| Compound | Space group | System | Theory | Result |
|---|---|---|---|---|
| Ge4LuTi | Amm2 | - | r²SCAN | near-Fermi-level density of states (DOS, window half-width ≈ 0.2 eV) 0.327 states/eV per atom |
| rutile-type O2Os | - | +5.4% shear deformation between [110] and [001] | HISS | near-Fermi-level density of states (DOS, window half-width ≈ 0.2 eV) 0.120 states/eV per atom |
| Cd2InN | P6_3/mmc | - | HSE12s | near-Fermi-level density of states (DOS, window half-width ≈ 0.2 eV) 0.342 states/eV per atom |
| infinite-layer CuO2Sr | - | +6.75% shear deformation between [110] and [001] | r2SCAN+rVV10 | near-Fermi-level density of states (DOS, window half-width ≈ 0.2 eV) 0.173 states/eV per atom; Fermi velocity averaged over the Fermi surface 6.949 10⁵ m/s |
| Ni5Pt | P-6m2 | - | r²SCAN | near-Fermi-level density of states (DOS, window half-width ≈ 0.2 eV) 1.363 states/eV per atom; spin polarisation near the Fermi level -77.55 %; maximum local spin moment 0.864 Bohr magnetons |
| V3Zr | Fm-3m | - | OFR2 | near-Fermi-level density of states (DOS, window half-width ≈ 0.2 eV) 1.722 states/eV per atom; Fermi velocity averaged over the Fermi surface 3.332 10⁵ m/s |
| ScTlZr4 | Cmmm | - | HSE12s | near-Fermi-level density of states (DOS, window half-width ≈ 0.2 eV) 0.567 states/eV per atom |
| Al3Ni5 | Cmmm | - | r²SCAN | near-Fermi-level density of states (DOS, window half-width ≈ 0.2 eV) 0.394 states/eV per atom |
| As2BaTl2 | R-3m | - | GGA-PBEsol | near-Fermi-level density of states (DOS, window half-width ≈ 0.2 eV) 0.045 states/eV per atom |
| MgHfZn2 | Fm-3m | on the lattice of MgTiZn2 | HSE06 | near-Fermi-level density of states (DOS, window half-width ≈ 0.2 eV) 0.224 states/eV per atom; Fermi velocity averaged over the Fermi surface 7.329 10⁵ m/s |
| CoNb2Ru | P4/mmm | - | GGA-PBEsol | near-Fermi-level density of states (DOS, window half-width ≈ 0.2 eV) 1.177 states/eV per atom; Fermi velocity averaged over the Fermi surface 4.126 10⁵ m/s; Hill-averaged shear modulus GH 52.21 GPa; Hill Young's modulus EH 145.9 GPa; single-crystal elastic constant C11 273.2 GPa; single-crystal elastic constant C12 211.1 GPa |
| Ni3Sn | I4/mmm | -1% biaxial strain in the (110) plane | WC | near-Fermi-level density of states (DOS, window half-width ≈ 0.2 eV) 0.635 states/eV per atom; Fermi velocity averaged over the Fermi surface 4.038 10⁵ m/s |
| CoB | Cmcm | +2.25% shear strain between [010] and [100] | r²SCAN | near-Fermi-level density of states (DOS, window half-width ≈ 0.2 eV) 0.322 states/eV per atom; Fermi velocity averaged over the Fermi surface 3.317 10⁵ m/s; strain energy per atom 2.009 meV per atom; σ_shear 3.781 GPa |
| rhombohedral Ni3Se2 | R32 | - | HSE06 | near-Fermi-level density of states (DOS, window half-width ≈ 0.2 eV) 0.329 states/eV per atom |
| Ir3Sc4 | R-3m | - | r2SCAN+SOC | near-Fermi-level density of states (DOS, window half-width ≈ 0.2 eV) 0.543 states/eV per atom |
| TaNi5 | C2/m | - | GGA-PBEsol | near-Fermi-level density of states (DOS, window half-width ≈ 0.2 eV) 0.802 states/eV per atom; Hill-averaged shear modulus GH 96.08 GPa; Hill Young's modulus EH 254.2 GPa; polycrystalline Poisson's ratio ν (Hill average) 0.323; longitudinal wave velocity of the polycrystalline aggregate 5.645 km s⁻¹; vt (polycrystal) 2.888 km s⁻¹ |
| ZrPdSn | P63mc | - | r²SCAN | near-Fermi-level density of states (DOS, window half-width ≈ 0.2 eV) 0.254 states/eV per atom; ΔE (vs. F-43m phase) 81.08 meV per atom |
| C5Mn4 | I4/m | - | GGA-PBEsol | near-Fermi-level density of states (DOS, window half-width ≈ 0.2 eV) 0.766 states/eV per atom; spin polarisation near the Fermi level -43.23 %; maximum local spin moment 0.662 Bohr magnetons |
| CoGe2 | Pnnm | - | HSE06 | near-Fermi-level density of states (DOS, window half-width ≈ 0.2 eV) 0.281 states/eV per atom |
| MgPd5 | Cmmm | (001) in-plane biaxial strain of -1.2% | r²SCAN | near-Fermi-level density of states (DOS, window half-width ≈ 0.2 eV) 0.944 states/eV per atom; strain energy per atom 2.013 meV per atom; avg. in-plane stress (+ = tension) -1.969 GPa |
| NiGe | I41/amd | - | WC | near-Fermi-level density of states (DOS, window half-width ≈ 0.2 eV) 0.714 states/eV per atom; Fermi velocity averaged over the Fermi surface 3.735 10⁵ m/s |
| Ga2Se2Te | R3m | - | EV93 | near-Fermi-level density of states (DOS, window half-width ≈ 0.2 eV) 0.259 states/eV per atom |
| MoAlGe | P3212 | - | r²SCAN | near-Fermi-level density of states (DOS, window half-width ≈ 0.2 eV) 0.569 states/eV per atom |
| Pb4Ge3Sn | R3m | - | LDA | near-Fermi-level density of states (DOS, window half-width ≈ 0.2 eV) 0.168 states/eV per atom |